tetragonal VRhPt14 (P4/mmm) by r2SCAN meta-GGA → V/N 15.1 Å^3/atom
V2MoRu5 (Fmm2) by r2SCAN meta-GGA → V/N 13.8 Å^3/atom
rhombohedral Cs2CeTe3O12 (R-3m) by r2SCAN meta-GGA → V/N 16.4 Å^3/atom
rhombohedral LaY4Se5 (R-3m) by r2SCAN meta-GGA → V/N 24.8 Å^3/atom